Simulation summary

Formula	Space group	Case	Functional	Result
Hf₃C₂O	C2/m	-	r2SCAN	lightness L* 73; redness a* 13; yellowness b* 25; least plasma energy over polarisations 4.85 eV; ratio of the second-greatest to the greatest of the three principal plasma energies 0.99; share of sunlight that a flat surface absorbs 40 %
SrSbSe₂F	P4/nmm	-	r²SCAN+rVV10	magnetic moment 0.00 μB per atom
potassium lanthanum sulfide	R3̄m	-	r²SCAN+rVV10	shear modulus 26 GPa; Young's modulus 64 GPa
Cu₂TiSe₃	C2/m	temperature: 600, bands: hse06, doping: 19	Boltzmann transport at a constant relaxation time (r²SCAN's bands fitted to HSE06's, with spin-orbit coupling)	Seebeck coefficient with 10¹⁹ holes per cm³ at 600 K from the bands alone 408 μV/K; conductivity mass with 10¹⁹ holes per cm³ at 600 K 0.73 mₑ; complexity factor with 10¹⁹ holes per cm³ at 600 K 2.1; peak power factor with holes at 600 K for 10 fs 26.3 μW/(cm K²); peak power factor with holes at 600 K for 10 fs along the best axis 32.6 μW/(cm K²); ratio of the best axis's peak power factor with holes at 600 K to the worst axis's at that doping 2.1